Computed values

According to a mean-field microkinetic model on rev-vdW-DF2 (worse than guessing on published processes), ruthenium thermal ALD on Ru(0001), metal precursor Ru(C5H4C2H5)2, co-reactant H₂O (doses: 10 Pa for 2 s then 100 Pa for 10 s, with 5 s purges) (remark: this model missed its lab check; the model has no sink for the precursor's carbon, so any that stays limits growth; no sign that the precursor is stable; rests on which adsorbates are assumed to crowd each other; the precursor may go on decomposing, so the real window may end far lower; the film may be impure) has an ALD window upper limit (scan range 50–400 °C) of 400 °C. At the DFT-PBEsol level, the band of the umbrella of CH3 bonded to Si (3 modes per cell) at the reacting site after the step N-H* + SiMe3(NMe2) → N-SiMe3* + HNMe2 on Si(100)-(2×1), with one NH2 and one H on each dimer, and every NH2 on the same side of the row (1.2 nm² cell) (remark: not checked against measurements; the product may have lower forms; rough, from few k-points) shows a total in-plane IR intensity per cell (both components added) of 220 km/mol. At the PBEsol on HSE06 geometries level, the mean line of the regular O atoms inside the amorphous SiO2 in a stack of orthorhombic HfO2(100) on amorphous SiO2 (remark: one small model of the interface) shows an atom-to-atom standard deviation σ of the O 1s chemical shift (initial state) of 0.16 eV. At the PBEsol (partly with r²SCAN force constants) + T-matrix and Boltzmann transport level, Znᵢ in alpha-alumina [R-3c] (1E20 defects/cc, defect charge +2, free-carrier scattering off) (remark: the same calculation in r2SCAN missed its lab check on dopants that give free carriers; the defect's scattering is probably a little low) shows an average rate of phonon scattering by defects at 2 THz of 1.7 ns⁻¹, an average rate of phonon scattering by defects at 3 THz of 11 ns⁻¹, an average rate of phonon scattering by defects at 4 THz of 190 ns⁻¹, an average rate of phonon scattering by defects at 6 THz of 170 ns⁻¹, an average rate of phonon scattering by defects at 8 THz of 190 ns⁻¹ and an average rate of phonon scattering by defects at 12 THz of 200 ns⁻¹. According to DD-r²SCAN, Vac_Si in α-quartz silica (μ_tot(q = -3) = 1 μB, μ_tot(q = -4) = 0 μB, q = -3 in a metastable atomic configuration) (remark: an unsure charge correction; such values missed their lab check) has a Franck–Condon relaxation energy in charge state -3 after a vertical transition from charge state -4 of 1.37 eV, a Huang-Rhys parameter for charge state -3, from the relaxed geometry of charge state -4 of 29, an energy of the effective phonon mode at charge -3, 1D configuration coordinate for the -3/-4 transition of 40 meV, a Franck–Condon relaxation energy in charge state -4 after a vertical transition from charge state -3 of 1.42 eV, a Huang-Rhys parameter for charge state -4, from the relaxed geometry of charge state -3 of 27 and an energy of the effective phonon mode at charge -4, 1D configuration coordinate for the -3/-4 transition of 45 meV. According to DFT (LDA), polar orthorhombic (Pca21) HfO₂ with Ti on 6.25% of the cation sites ((111) layer under equibiaxial strain of +3%, one Hf₃₀Ti₂O₆₄ special quasi-random cell, domain-wall-free polarization reversal through the tetragonal phase) (remark: the same calculation in r2SCAN+rVV10 missed its lab check; real films switch at far lower fields) has an Ec (intrinsic, max. path slope, forward) of 14.0 MV/cm and an Ec (intrinsic, max. path slope, backward) of 9.6 MV/cm. According to rev-vdW-DF2//r²SCAN+rVV10, clean Si₀.₅Ge₀.₅(100)-p(2×2) with buckled dimers and adsorbed ClF₃ (coverage 0.82 per nm², reacted: split into Cl (on Ge) and 3 × F (on Si), 3 Cl-F bonds opened) (remark: the same calculation in r2SCAN+rVV10 missed its lab check; one random arrangement of the alloy) has a ΔE_ads, reactive, from the gas phase (exothermic < 0) of -12.73 eV. At the ωB97X-D3(BJ) level, gaseous Si(OCH3)2(CH2CH2CH3)(CH2SiH2CH2SiH2OCH3) shows a magnitude of the dipole moment of 1.42 D.